First-principles data

According to HSE06 hybrid DFT, the H_i-Si_La complex in hexagonal lanthanum(III) oxide (charge +1, spin 1/2, about C1 symmetry, nucleus: La with 7 O at 2.34 to 2.80 Å, 3.85 Å from the atom with the most spin) (remark: hardly checked against measurements for such a metal; this charge is never the stable one; probably depends on the cell's size; the orbital term is left out, and may be large; the isotropic part lacks core polarization) has an isotropic ¹³⁹La hyperfine coupling a of 23.9 MHz and an axial ¹³⁹La hyperfine coupling b (A∥ = a + 2b) of -0.37 MHz.